First-principles data

YCu4Ag (space group F-43m, no. 216) was studied in DFT (r2SCAN), where its CIE L* equals 82, its CIELAB a* equals -4, its CIELAB b* (+ yellow, − blue) equals 7 and its colour coordinate C* (CIELAB) equals 8.
RbAlO2 (space group Fd-3m) was studied in DFT (r2SCAN), where its average electron effective mass equals 0.40 m0.
Within DFT (r2SCAN), Sc2ZrGa9 (space group P4/mmm, no. 123) is found to have a C11 of 152 GPa, a C12 of 58.4 GPa, a C13 of 58.1 GPa, a C33 of 154 GPa, a C44 of 29.1 GPa and a C66 of 28.2 GPa.
Within DFT (r2SCAN), Mg3ZrIr4 (space group P4/mmm, no. 123) is found to have a real part of the relative permittivity at 633 nm of -0.77 and an optical dielectric constant (imaginary part, 633 nm) of 25.
BaGa (space group R-3m, no. 166) was studied in r²SCAN+rVV10, where its Ba 5d PDOS at EF (states/eV/Ba atom) equals 0.32, its Ga 4s PDOS at EF (states/eV/Ga atom) equals 0.005 and its Ga 4p PDOS at EF (states/eV/Ga atom) equals 0.18.
LaSc(AsO4)2 (space group P-3m1) was studied in DFT (r2SCAN), where its B/G equals 2.69, its longitudinal sound velocity vL equals 6.06 km s⁻¹, its transverse elastic wave velocity vt equals 3.02 km s⁻¹, its Debye-averaged speed of sound equals 3.39 km s⁻¹, its Debye temperature TD equals 412 K and its minimum lattice contribution to the thermal conductivity equals 1.1 W/(m·K).
Within DFT (r2SCAN), TaVPd4 (space group C2/m, no. 12) is found to have an average Bader charge of Ta of 1.46 e, an average Bader charge of V of 1.15 e and an average Bader charge of Pd of -0.65 e.
MnCo3 (space group P-6m2, no. 187) was studied in DFT (r2SCAN), where its D(EF) equals 0.82 per eV per atom.
CoZnSb (space group F-43m, no. 216) was studied in DFT (r2SCAN), where its average Bader charge of Co equals -0.38 e, its average Bader charge of Zn equals 0.35 e and its average Bader charge of Sb equals 0.03 e.
Within DFT (r2SCAN), Sc6PSe5 (space group C2/m, no. 12) is found to have an E_f of -1.85 eV atom⁻¹.
Tb2Co2I (space group P63/mmc, no. 194) was studied in DFT (r2SCAN), where its bulk elastic modulus equals 60 GPa.
Within DFT (r2SCAN), Cr2Fe3Rh4 (space group C2/m) is found to have a V/N of 13.4 Å3/atom.
Within DFT (r2SCAN), MnRuIr4 (space group Pmmm, no. 47) is found to have a maximum local spin magnetic moment μ_spin within a sphere of 3.39 μ_B.
Ag2MnSbS4 (space group Pmn21, no. 31) was studied in DFT (r2SCAN), where its per-atom electron population of the occupied Sb(5p) states equals 2.4, its per-atom electron population of the occupied S(3p) states equals 4.8 and its occupied S 3p band centre relative to EF equals -3.37 eV.
RbCa2CeCl8 (space group P2/m) was studied in r²SCAN+U, where its E_f equals -2.59 eV atom⁻¹.
Within r²SCAN+rVV10, Cs2MgTe2 (space group Ibam) is found to have an average Bader charge of Cs of 0.76 e, an average Bader charge of Mg of 1.59 e and an average Bader charge of Te of -1.56 e.
Hf2Co2Sn (space group Cmmm, no. 65) was studied in DFT (r2SCAN), where its C11 equals 177 GPa, its C12 equals 65.4 GPa, its C13 equals 90.4 GPa, its C22 equals 255 GPa, its C23 equals 56.8 GPa and its C33 equals 217 GPa.
Within DFT (r2SCAN), Li3Cr2NpS6 (space group C2/m) is found to have a per-atom electron population of the occupied Cr(3d) states of 4.7, a centre of gravity of the occupied Cr 3d states with respect to the top of the valence band of -2.99 eV, a per-atom electron population of the occupied Np(6d) states of 2.1, a per-atom electron population of the occupied Np(5f) states of 4.2, a centre of gravity of the occupied Np 5f states with respect to the top of the valence band of -0.49 eV and a per-atom electron population of the occupied S(3p) states of 4.8.
Within r²SCAN+rVV10 shifted to the HSE06 gap, C4H5DyN2O7S (space group P21/c, no. 14) is found to have a refractive index in the long-wavelength limit of 1.72, an electronic dielectric constant of 2.94, a refractive index at 589 nm of 1.74, a Δn(λ → ∞) of 0.191, a refractive-index anisotropy at 589 nm of 0.213 and a constringence of 37.
Within DFT (r2SCAN), EuCo2P2 (space group I4/mmm, no. 139) is found to have a Co quadrupolar coupling constant CQ (absolute value) of 13.4 MHz, a highest ν_NQR(Co) of 2.87 MHz, an EFG Vzz (P) of 2.35 ×10²¹ V/m² and an electric field gradient asymmetry η at the phosphorus nucleus of 0.00.
Within r²SCAN+rVV10, C14H9CuN6S (space group P-1, no. 2) is found to have a S quadrupolar coupling constant CQ (absolute value) of 35.0 MHz and a highest ν_NQR(S) of 17.7 MHz.
Pd4Pt5Ga4 (space group I4/m, no. 87) was studied in DFT (r2SCAN), where its EFG Vzz (Pd) equals 1.90 ×10²¹ V/m², its electric field gradient asymmetry η at the palladium nucleus equals 0.43, its Pd quadrupolar coupling constant CQ (absolute value) equals 30.3 MHz, its highest ν_NQR(Pd) equals 8.78 MHz, its EFG Vzz (Ga) equals 3.71 ×10²¹ V/m² and its electric field gradient asymmetry η at the gallium nucleus equals 0.31.
Within DFT (r2SCAN), FeRhPt (space group Cmcm, no. 63) (remark: metallic, and in good metals electrons carry most of the heat) is found to have a B/G of 2.63, a longitudinal sound velocity vL of 4.94 km s⁻¹, a transverse elastic wave velocity vt of 2.48 km s⁻¹, a Debye-averaged speed of sound of 2.78 km s⁻¹, a Debye temperature TD of 343 K and a minimum lattice contribution to the thermal conductivity of 0.95 W/(m·K).
MnIn3O6 (space group R-3, no. 148) was studied in r²SCAN+U shifted to the HSE06 gap, where its refractive index in the long-wavelength limit equals 2.26, its electronic dielectric constant equals 5.10, its refractive index at 589 nm equals 1.82, its Δn(λ → ∞) equals 0.082, its refractive-index anisotropy at 589 nm equals 0.413 and its direct absorption onset at α = 1 μm⁻¹ equals 1.49 eV.